Mo3Al8(100) (#12), 9.0 Å thick film by DFT-r2SCAN → mean density of states in a window of roughly ±0.2 eV centred on E_F 0.520 states/eV per atom
Pd4Sn (Fdd2) by DFT-r2SCAN → lattice constant a 9.657 Å, unit cell dimension b 13.60 Å, unit-cell parameter c 4.880 Å